Calculated properties

PBE0-D3(BJ)//ωB97X-D3(BJ) run on gas-phase dissociative ionization e⁻ + PMe2 → PMe + CH3⁺ + 2 e⁻ (remark: not checked against measurements) finished: minimum energy thermochemically required for the reaction at 0 K = 12.87 eV
transition-state theory on PBE0-D3(BJ) run on gas-phase reaction AlCl2(NHiPr) → AlHCl2 + HN=CMe2 (remark: not checked against measurements; the saddle lies below the separated products) finished: log10 of the high-pressure-limit unimolecular rate constant k∞ in s⁻¹ at 200 °C = -0.6, log10 of the high-pressure-limit unimolecular rate constant k∞ in s⁻¹ at 300 °C = 1.8, log10 of the high-pressure-limit unimolecular rate constant k∞ in s⁻¹ at 400 °C = 3.6